* caesium nitrate in Pmmn, orthorhombic, +2% biaxial strain in the (100) plane: r²SCAN+D3(BJ) wavenumber of the lowest-lying optical phonon at the Brillouin zone centre (negative if imaginary) 44.70 cm^-1, average ε∞ 2.402, isotropically averaged refractive index n(λ → ∞) 1.550; vs measured: unstrained CsNO3 (hexagonal, P31): refractive index 1.55
* Cd5S3SeTe in R3m: DFT (PBEsol) elastic stiffness coefficient c44 13.09 GPa, VRH Poisson's ratio 0.368, longitudinal wave velocity of the polycrystalline aggregate 3.745 km/s, transverse acoustic velocity vT in polycrystalline form 1.710 km/s, Debye temperature (elastic) 191.0 K
* TaNb4 in I4/mmm, tetragonal: r²SCAN+SOC average DOS within approximately ±0.2 eV of the Fermi level 1.416 states/eV per atom
* strontium dioxide in Cmcm, orthorhombic, -3% uniaxial strain along [100], other dimensions held: DFT (r2SCAN) wavenumber of the lowest-lying optical phonon at the Brillouin zone centre (negative if imaginary) 81.62 cm^-1, average ε∞ 2.701, isotropically averaged refractive index n(λ → ∞) 1.644
* Mg2Cu3Si in R-3m, rhombohedral: DFT (PBEsol) mean atomic volume 13.9 Å³ per atom
* Ba3SrNb2O9 in P-3m1, trigonal, +1% uniaxial strain along [11-20]: DFT (r2SCAN) unit-cell parameter a 5.965 angstrom, c-axis length 7.604 angstrom, mass per unit volume 5.843 g/cm³, mean nearest-neighbour distance 2.172 angstrom, shortest bond length from Sr to its first coordination sphere 2.387 angstrom, longest Sr–X distance (X = first-shell neighbor) 2.398 angstrom
* Mg2BrI3 in Pm, monoclinic, +1.5% uniaxial strain along [010]: DD-r²SCANH calculated Eg^dir 5.769 eV
* Cu7Te in Fm-3m, cubic: hybrid DFT (HSE06) (remark: doubtful: it includes the strain energy of another functional's geometry) formation energy 0.13 eV/atom
* AlLaAg2 in R-3m: WC mean atomic volume 22.3 Å³ per atom
* vanadium(II) selenide in P63/mmc, hexagonal: hybrid DFT (HSE06) (remark: not the ground state; without LO-TO splitting) highest-frequency Γ mode without LO–TO splitting 263 cm^-1
* trititanium tetranitride in C2/m, monoclinic, on the lattice of Hf3N4: MGGAC calculated VBM–CBM gap 0.92 eV; vs measured: unstrained Ti3N4 (phase not stated): optical gap 0.93 eV
* MgZnCd2S2Se2 in Pm: SevenNet-0+D3(BJ) (machine-learned potential) bulk modulus B 56 GPa
* Lu2AlGaN4 in C2/m, monoclinic: hybrid DFT (HSE06) calculated Eg^dir 2.867 eV
* Ga2AlP3 in I-4m2, tetragonal, +1.5% biaxial strain in the (001) plane, other dimensions held: GFN1-xTB (tight binding) energy relative to the unstrained structure 4.677 meV per atom, mean in-plane stress σ∥ (positive = tensile) 2.193 GPa
* Ta2Nb4Mo3W3 in I4/mmm: hybrid DFT (HSE06) bulk modulus B 249 GPa
* HfTi2B6 in P6/mmm: OFR2 formation energy -1.04 eV/atom
* SrAsPN4 in Cc: DFT (PBEsol) wavenumber of the lowest-lying optical phonon at the Brillouin zone centre (negative if imaginary) 95.81 cm^-1, average ε∞ 4.908, isotropically averaged refractive index n(λ → ∞) 2.215
* MoAu in P21/m, monoclinic: DFT (r2SCAN) (remark: doubtful) average DOS within approximately ±0.2 eV of the Fermi level 0.521 states/eV per atom
* Mg2AgGaS4 in I-42m: DFT (PBEsol) static dielectric constant ε0 8.0
* Ba2LuPdO6 in Fm-3m: hybrid DFT (HSE06) (remark: doubtful: it includes the strain energy of another functional's geometry) formation energy -2.09 eV/atom
* VNi3Se4 in P-43m: WC average DOS within approximately ±0.2 eV of the Fermi level 1.192 states/eV per atom
* Ra4BiP3H4 in R3m, rhombohedral: rMS-RPBEl conduction-band effective mass 0.52 m_0
* caesium nitrite in Amm2, orthorhombic: hybrid DFT (HSE06) mean atomic volume 21.3 Å³ per atom
* MgTi2Zn in P4mm: DFT (PBEsol) mean atomic volume 16.9 Å³ per atom